Within PBEsol on HSE06 geometries, a V$_{\mathrm{N}}$-Be$_{\mathrm{Al}}$ pair in w-AlN (charge -1, spin 1/2, about Cs symmetry, nucleus: Al with 3 N at 1.92 to 1.96 Å, 2.98 Å from the atom with the most spin, mean of 2 alike) (remark: the isotropic part lacks core polarization) is found to have an isotropic component of the aluminum-27 hyperfine interaction of 89.9 MHz and a ²⁷Al anisotropic hyperfine constant b (A∥ = a + 2b) of 12.3 MHz.
Cr on Al's site in alpha-Al2O3 (R-3c) (charge -2, spin 5/2, about C3 symmetry, nucleus: Al with 6 O at 1.83 to 1.99 Å, 3.24 Å from the atom with the most spin, mean of 3 alike) was studied in PBEsol on HSE06 geometries (remark: the isotropic part lacks core polarization), where its isotropic component of the aluminum-27 hyperfine interaction equals 2.71 MHz and its ²⁷Al anisotropic hyperfine constant b (A∥ = a + 2b) equals 0.58 MHz.